Calculated properties

Hf2ZrC3 (P-3m1), (10-10) surface, 5.7 Å film by PBE → surface energy per unit area 3.78 J m-2
monoclinic LiYO2, (010) surface, 15.2 Å slab by SevenNet-0 (machine-learned potential) → surface energy per unit area 1.25 J m-2
tetragonal ordered Na2S0.5Se0.5 (#123), (101) surface, 11.5 Å slab by r2SCAN → surface energy per unit area 0.28 J m-2
trigonal InAl2As3 (#156), (11-20) surface, 4.1 Å slab by r2SCAN → surface energy per unit area 0.58 J m-2
NiAs-type chromium antimonide, (10-10) surface, 10.4 Å slab by PET-OMat-S (machine-learned potential) → surface energy per unit area 0.89 J m-2
L10 FeNi (#123), (110) surface, 7.0 Å slab by AM05 → surface energy per unit area 3.02 J m-2
rhombohedral ordered Ga0.5Al0.5P (#160), (11-20) surface, 7.8 Å slab by PBEsol (remark: doubtful: it includes the strain energy of another functional's geometry) → surface energy per unit area 0.92 J m-2
cubic potassium iodide (#225), (001) surface, 18.0 Å slab by PBE → surface energy per unit area 0.08 J m-2 [experiment: surface energy 0.139 J/m² ((001) face, extrapolated to 0 K, cleavage or contact angle)]
monoclinic PtNi6 (#12), (100) surface, 5.0 Å slab by LDA → surface energy per unit area 2.99 J m-2
TiNiSi2 (Pmn21), (100) surface, 3.8 Å film by r2SCAN (remark: doubtful: it includes the strain energy of another functional's geometry) → surface energy per unit area 1.54 J m-2
rhombohedral ordered InP0.4As0.6 (#160), (11-20) surface, 6.5 Å slab by r2SCAN (remark: doubtful: it includes the strain energy of another functional's geometry) → surface energy per unit area 0.66 J m-2
antifluorite potassium hexachloroplatinate(IV), (110) surface, 13.7 Å slab by PBEsol → surface energy per unit area 0.11 J m-2
tetragonal TiAuCu2 (#123), (110) surface, 6.7 Å slab by BLYP (remark: doubtful: it includes the strain energy of another functional's geometry) → surface energy per unit area 1.04 J m-2
tetragonal ordered AlP0.5As0.5 (#115), (100) surface, 6.0 Å slab by PET-MAD-S 1.6 (machine-learned potential) → surface energy per unit area 0.96 J m-2
HfCoNiSi2 (I-4m2), (100) surface, 7.4 Å film by PBE (remark: doubtful: it includes the strain energy of another functional's geometry) → surface energy per unit area 2.49 J m-2
hexagonal gadolinia (#164), (0001) surface, 17.9 Å slab by rigid-ion Morse (force field) → surface energy per unit area 0.55 J m-2